Compound & Case & Method & Remark & Result \\
\hline
a free-standing (210) film of 3 cation layers cut from antipolar orthorhombic (Pbca) HfO2 & indexed on a 10.0 × 5.2 × 5.0 Å cell, bare & r2SCAN+rVV10 & not checked against measurements; it may have no barrier to the lower form; only metastable & spacing between cation layers 1 and 2 (counted from the face with the higher vacuum level) 2.017 Å; spacing between cation layers 2 and 3 (counted from the face with the higher vacuum level) 1.367 Å \\
a free-standing (111) film of 5 cation layers cut from monoclinic (P21/c) ZrO2 & with 1 HCl taken up on each face per 49 Å² cell & r2SCAN+rVV10 & not checked against measurements & spacing between cation layers 1 and 2 (counted from the surface, mean of both faces) 2.845 Å; spacing between cation layers 2 and 3 (counted from the surface, mean of both faces) 2.850 Å \\
substrate-free Hf0.5Zr0.5O2 film with a thickness of 5 cation layers, cut parallel to the (001) plane of the polar Pca21 crystal & bulk P ∥ c, alternating Hf/Zr planes, unpassivated, faces labeled by P as cut & r2SCAN+rVV10 & not checked against measurements; the film left that phase as it relaxed, and what it became depends on the search & spacing between cation layers 1 and 2 (counted from the polarization's positive face) 2.662 Å; spacing between cation layers 2 and 3 (counted from the polarization's positive face) 2.658 Å; spacing between cation layers 3 and 4 (counted from the polarization's positive face) 2.635 Å; spacing between cation layers 4 and 5 (counted from the polarization's positive face) 2.724 Å \\